Simulation summary

(11-20)-oriented TiNb2MoN4 surface (P-6m2), slab thickness = 4.4 Å / PET-MAD-S 1.6 (machine-learned potential) / surface energy γ 2.8 J/m2
(11-20)-oriented AuCuSn2 surface (P312), slab thickness = 7.3 Å / r2SCAN meta-GGA / surface energy γ 0.8 J/m2